formula	space group	case	theory	remark	result
organosilicate glass (SiCOH) with one methyl group to three Si (modelled as Si30C10O55H30)	-	reaction Si-CH3 + H2S → Si-SH + CH4 of one molecule with one Si-CH3 bond, at one 1.84 Å bond picked for a low transition state, with the attacked Si bonded to 3 O and 1 C, and the leaving C to 3 H and 1 Si at angles of 111°, 111° and 111° to the bond	r2SCAN+rVV10	barely checked against measurements; the glass is a bond-switching model; probably about 0.2 eV too low, to judge by coupled cluster on molecules	ΔE‡ (relative to the separated gas molecule and glass) 2.06 eV; activation barrier ΔE‡ referenced to the molecule's most stable precursor state at the bond 2.45 eV
bare Ge(100)-p(2×2), buckled-dimer reconstruction	-	reaction MeOH → OMe* + H* (dissociative adsorption), surface supercell of 1.28 nm²	rev-vdW-DF2//r2SCAN+rVV10	r2SCAN+rVV10 missed its lab check on barriers	activation barrier relative to the adsorbed state 0.78 eV; transition-state energy relative to the separated reactants 0.10 eV; activation energy of the reverse reaction 1.02 eV
amorphous InGaZnO_x (In/Ga/Zn molar ratio 2/3/1)	-	In atom (neighbours O at 2.08, 2.08, 2.12, 2.16 and 2.23 Å; nearest metal Ga at 3.08 Å; 2.07 Å from the defect) at an O vacancy (charge +2; the missing O was bonded to 2 In and 1 Ga; nearest metals In at 2.1 Å, In at 2.4 Å, Ga at 2.8 Å, Ga at 3.1 Å and Zn at 3.3 Å)	r2SCAN ΔSCF	not checked against measurements; a learned potential made the glass; includes a lasting rearrangement of the glass; without the cell's charged background, about 0.2 eV higher per unit of positive charge	core-electron binding energy shift ΔCEBE of In 3d from the In mean in the defect-free film 0.18 eV
amorphous In-Zn-O with In:Zn = 5:1	-	O atom (bonded to 3 In and 1 Zn; 2.80 Å from the defect) at an O vacancy holding two H (charge 0; as two H on metals; the missing O was bonded to 3 In; nearest metals In at 2.0 Å, In at 2.3 Å, In at 2.5 Å, Zn at 2.9 Å and In at 3.4 Å)	r2SCAN	not checked against measurements; a learned potential made the glass; with the core hole its sign may differ	initial-state contribution to the O 1s binding energy shift from the average over O atoms in the defect-free film -0.08 eV; O 1s binding energy shift without final-state effects, relative to the same atom in the absence of the defect 0.14 eV
As2Se3	C2/m	interstitial Li	r2SCAN+rVV10	-	d_min(Li–Se), q = +1 2.67 Å
TaSi2	P6222	Bi migration by the vacancy mechanism, on Si's site, paired with a vacancy of Si, rich limits set by the pure elements or spontaneous vacancies, ignoring other compounds	PBEsol on r2SCAN geometries	the same calculation in r2SCAN missed its lab check; diffusion in real samples may be far faster	diffusion activation energy at the equilibrium vacancy concentration under Ta-rich conditions 1.97 eV; diffusion activation energy at the equilibrium vacancy concentration under Si-rich conditions 2.84 eV
near-interfacial As vacancy in the HfO₂/GaAs(001) heterostructure (Ga-terminated substrate)	-	7.6 Å deep in GaAs, measured from interface 1 (upper cation-terminated (001) face of GaAs against HfO₂), 4 Ga neighbours	HSE06	one site in one model; a metastable level; the defect moves or rebonds away from this site; includes a wider rearrangement of the stack; this method missed its lab check; includes rebonding	position of the vertical -2 → -3 level above the top of the valence band of GaAs 1.51 eV; E_relax after vertical transition (-2 → -3) 0.62 eV; position of the vertical -3 → -2 level above the top of the valence band of GaAs 0.60 eV; E_relax after vertical transition (-3 → -2) 0.28 eV; mass-weighted displacement ΔQ between charge states -2 and -3 27.8 amu^½ Å
IrSi (iridium monosilicide)	Pnma, no. 62	Fe replacing Si (Fe_Si), chemical potentials bounded by the elemental phases or spontaneous vacancy formation, competing compounds not considered	optB86b-vdW on r2SCAN geometries	not checked against measurements	dissolution energy of Fe from bulk Fe (Ir-rich) 1.22 eV; dissolution energy of Fe from bulk Fe (Si-rich) 2.52 eV